hexagonal La<sub>2</sub>O<sub>3</sub> in P-3m1, vanadium substituting for La, μ<sub>tot</sub>(q = +1) = 1 μB, μ<sub>tot</sub>(q = 0) = 2 μB
functional: HISS
remark: such values missed their lab check
free-to-bound emission linewidth at 0 K (electron capture in charge state +1): 0.63 eV

α-quartz SiO<sub>2</sub> in P3<sub>2</sub>21, F interstitial defect (F<sub>i</sub>), spin-polarized, total moment 0 μB at charge state +1 and 1 μB at charge state 0, not the lowest-energy structure but a metastable one at charge state 0
functional: HISS
remark: the same atoms are lower as another defect; a lower electronic state was found; such values missed their lab check
free-to-bound emission linewidth at 0 K (electron capture in charge state +1): 1.66 eV

GaN, complex formed by a Ga vacancy and Fe substituting for Ga (V<sub>Ga</sub>–Fe<sub>Ga</sub>), μ<sub>tot</sub>(q = 0) = 2 μB, μ<sub>tot</sub>(q = -1) = 3 μB
functional: HISS
remark: the spin is unsure; may be a broken-symmetry spin state; such values missed their lab check
free-to-bound emission linewidth at 0 K (electron capture in charge state 0): 0.43 eV
emission FWHM at 0 K for hole capture in charge state -1: 0.41 eV

corundum (Al<sub>2</sub>O<sub>3</sub>), Pt substituting for Al (Pt<sub>Al</sub>), μ<sub>tot</sub>(q = +1) = 0 μB, μ<sub>tot</sub>(q = 0) = 1 μB
functional: DFT (r2SCAN)
remark: such values missed their lab check
emission FWHM at 0 K for hole capture in charge state 0: 0.74 eV

beta-Ga<sub>2</sub>O<sub>3</sub> in C2/m, Au substituting for Ga (Au<sub>Ga</sub>), Ga site in a shell of 6 O, mean radius 2.00 Å, charge states -1 and -2 with net moments of 1 μB and 0 μB respectively
functional: HISS
remark: it has rearranged away from the named sites; one vibration describes it poorly; the host also self-traps holes; such values missed their lab check
emission FWHM at 0 K for hole capture in charge state -2: 0.41 eV

4H-SiC, complex formed by a H interstitial defect and a Si vacancy (H<sub>i</sub>–V<sub>Si</sub>), Si_h site, net magnetic moment 1 μB when the charge is 0 and 2 μB when it is -1
functional: DD-r²SCAN
remark: may be a broken-symmetry spin state; the spin is unsure; such values missed their lab check
free-to-bound emission linewidth at 0 K (electron capture in charge state 0): 0.34 eV
emission FWHM at 0 K for hole capture in charge state -1: 0.34 eV

diamond cubic Si in Fd-3m, Bi on Si's site next to interstitial Ni, net spin 0 μB at charge +1 and 1 μB at charge 0
functional: HISS
remark: the pair isn't bound at some charges; depends on the cell's size; such values missed their lab check
emission FWHM at 0 K for hole capture in charge state 0: 0.06 eV

monoclinic HfO2 in P21/c, Ca on Hf's site next to a vacancy of O, on the O site with 3 Hf neighbours at a mean 2.08 Å, net spin 0 μB at charge 0 and 1 μB at charge -1, in a metastable form at charge -1
functional: DFT (r2SCAN)
remark: the host also self-traps holes; such values missed their lab check
emission FWHM at 0 K for hole capture in charge state -1: 0.52 eV

diamond (C), B interstitial defect (B<sub>i</sub>), μ<sub>tot</sub>(q = 0) = 1 μB, μ<sub>tot</sub>(q = -1) = 0 μB
functional: HISS
remark: the same atoms are lower as another defect; may be a broken-symmetry spin state; it has rearranged away from the named sites; such values missed their lab check
free-to-bound emission linewidth at 0 K (electron capture in charge state 0): 0.36 eV
emission FWHM at 0 K for hole capture in charge state -1: 0.31 eV

rutile GeO<sub>2</sub> in P4<sub>2</sub>/mnm, Ag substituting for Ge (Ag<sub>Ge</sub>), μ<sub>tot</sub>(q = -1) = 2 μB, μ<sub>tot</sub>(q = -2) = 1 μB
functional: DD-r²SCAN
remark: such values missed their lab check
emission FWHM at 0 K for hole capture in charge state -2: 0.60 eV

anatase TiO<sub>2</sub>, Mn substituting for Ti (Mn<sub>Ti</sub>), μ<sub>tot</sub>(q = 0) = 3 μB, μ<sub>tot</sub>(q = -1) = 4 μB
functional: HISS
remark: the host also self-traps holes; such values missed their lab check
emission FWHM at 0 K for hole capture in charge state -1: 0.63 eV

MgO, H interstitial defect (H<sub>i</sub>), μ<sub>tot</sub>(q = 0) = 1 μB, μ<sub>tot</sub>(q = -1) = 0 μB
functional: hybrid DFT (HSE06)
remark: one charge is never the lowest (negative U); such values missed their lab check
emission FWHM at 0 K for hole capture in charge state -1: 0.78 eV

hexagonal BN, C substituting for B (C<sub>B</sub>), μ<sub>tot</sub>(q = 0) = 1 μB, μ<sub>tot</sub>(q = -1) = 0 μB
functional: DD-r²SCAN
remark: such values missed their lab check
emission FWHM at 0 K for hole capture in charge state -1: 0.70 eV

AlN, complex formed by a N vacancy and Ge substituting for Al (V<sub>N</sub>–Ge<sub>Al</sub>), spin-polarized, total moment 0 μB at charge state 0 and 1 μB at charge state -1, not the lowest-energy structure but a metastable one at charge state 0
functional: HISS
remark: one charge is never the lowest (negative U); such values missed their lab check
emission FWHM at 0 K for hole capture in charge state -1: 0.55 eV

InGaZnO<sub>4</sub> in P2/m, complex formed by a Ga vacancy and Al substituting for Zn (V<sub>Ga</sub>–Al<sub>Zn</sub>), no cation disorder, net spin moment per supercell 1 μB in charge state +1 and 0 μB in charge state 0
functional: DD-r²SCAN
remark: one charge is never the lowest (negative U); such values missed their lab check
emission FWHM at 0 K for hole capture in charge state 0: 0.49 eV

ordered Hf<sub>0.5</sub>Zr<sub>0.5</sub>O<sub>2</sub> in Pc, Au substituting for Hf (Au<sub>Hf</sub>), μ<sub>tot</sub>(q = -1) = 0 μB, μ<sub>tot</sub>(q = -2) = 1 μB
functional: DFT (r2SCAN)
remark: such values missed their lab check
free-to-bound emission linewidth at 0 K (electron capture in charge state -1): 0.60 eV